Ba3ZrTi2O9 (Cmmm, No. 65)
functional: PBE
lattice constant a: 5.774 Å
lattice constant b: 17.32 Å
lattice constant c: 4.113 Å
density: 6.000 g/cm³
mean distance to the nearest neighbour: 2.171 Å
shortest distance from O to its first shell of neighbours: 1.973 Å

rutile VO2 (P42/mnm), -1.2% biaxial strain in the (110) plane
functional: PBEsol
lattice constant a: 4.521 Å
lattice constant c: 2.772 Å
density: 4.862 g/cm³
mean distance to the nearest neighbour: 1.893 Å
shortest distance from O to its first shell of neighbours: 1.887 Å
longest distance from O to its first shell of neighbours: 1.921 Å
observed: unstrained VO2 (rutile, P42/mnm): a = 4.54 Å (X-ray diffraction); unstrained VO2 (tetragonal, P42/mnm): density = 4.65 g/cm³ (theoretical density)

RuCoSn2 (P21, No. 4), biaxial ε∥ = +1%, (010) plane
functional: PBE
lattice constant a: 5.172 Å
lattice constant b: 5.101 Å
lattice constant c: 5.196 Å
density: 9.628 g/cm³
mean distance to the nearest neighbour: 2.648 Å
shortest distance from Ru to its first shell of neighbours: 2.664 Å

ordered NbAs0.25P0.75 (C2, No. 5)
functional: LDA
lattice constant a: 4.718 Å
lattice constant b: 11.31 Å
lattice constant c: 4.718 Å
density: 7.116 g/cm³
mean distance to the nearest neighbour: 2.515 Å
β of the conventional cell: 90.40 °

ScAlO3 (R-3c), at 2.5 GPa
functional: PBEsol
lattice constant a: 5.103 Å
lattice constant c: 12.36 Å
density: 4.288 g/cm³
mean distance to the nearest neighbour: 1.903 Å
mean distance from the Sc site to its 3 nearest neighbours: 2.018 Å
observed: ScAlO3 (perovskite, Pnma) at ambient pressure: density = 4.28 g/cm³

MoAl (Cmmm, No. 65), uniaxial [100] strain of +4.5%
functional: r²SCAN
lattice constant a: 3.427 Å
lattice constant b: 4.255 Å
lattice constant c: 4.194 Å
density: 6.675 g/cm³
mean distance to the nearest neighbour: 2.708 Å
shortest distance from Al to its first shell of neighbours: 2.708 Å

Cu2SeSO8 (Amm2, No. 38)
functional: PBEsol
lattice constant a: 6.480 Å
lattice constant b: 5.386 Å
lattice constant c: 7.872 Å
density: 4.426 g/cm³
mean distance to the nearest neighbour: 1.637 Å

Ir2B3 (C2/m)
functional: r²SCAN
lattice constant a: 10.44 Å
lattice constant b: 3.165 Å
lattice constant c: 6.142 Å
density: 13.65 g/cm³
mean distance to the nearest neighbour: 2.010 Å
β of the conventional cell: 90.33 °

rutile NiF2 (P42/mnm, No. 136), biaxial ε∥ = -0.8%, (001) plane
functional: r²SCAN
lattice constant a: 4.607 Å
lattice constant c: 3.084 Å
density: 4.905 g/cm³
mean distance to the nearest neighbour: 1.976 Å
shortest distance from Ni to its first shell of neighbours: 1.976 Å
longest distance from Ni to its first shell of neighbours: 2.005 Å
observed: unstrained NiF2 (P42/mnm): density = 4.72 g/cm³ (pycnometry in benzene); unstrained NiF2 (rutile, P42/mnm): a = 4.65, c = 3.083 Å

RbMnCrF6 (Imma, No. 74)
functional: PBE+U
lattice constant a: 7.520 Å
lattice constant b: 7.526 Å
lattice constant c: 10.72 Å

CoCuAl (Imma), at 8 GPa
functional: PBEsol
lattice constant a: 4.530 Å
lattice constant b: 4.642 Å
lattice constant c: 6.657 Å
density: 7.092 g/cm³
mean distance to the nearest neighbour: 2.425 Å
shortest distance from Co to its first shell of neighbours: 2.321 Å

Sr2HfZrO6 (P4/mmm, No. 123)
functional: PBEsol
lattice constant a: 4.114 Å
lattice constant c: 8.231 Å
density: 6.447 g/cm³
mean distance to the nearest neighbour: 2.222 Å

ordered Sc0.5Al0.5N (R-3m, No. 166)
functional: r²SCAN
lattice constant a: 3.040 Å
lattice constant c: 29.54 Å
density: 4.213 g/cm³
mean distance to the nearest neighbour: 2.116 Å

Nb2WMoS8 (Pmm2, No. 25), biaxial ε∥ = +1%, (010) plane
functional: r2SCAN+D3(BJ)
lattice constant a: 3.292 Å
lattice constant b: 12.15 Å
lattice constant c: 5.706 Å
density: 5.253 g/cm³
mean distance to the nearest neighbour: 2.424 Å
shortest distance from W to its first shell of neighbours: 2.408 Å

Au6BSi2 (P-62m, No. 189)
functional: PBEsol
lattice constant a: 7.781 Å
density: 14.27 g/cm³
mean distance to the nearest neighbour: 2.472 Å

MnFe2Ni3 (P2/m)
functional: PBE
lattice constant a: 4.347 Å
lattice constant b: 2.590 Å
lattice constant c: 6.209 Å
density: 8.143 g/cm³
mean distance to the nearest neighbour: 2.496 Å
β of the conventional cell: 91.74 °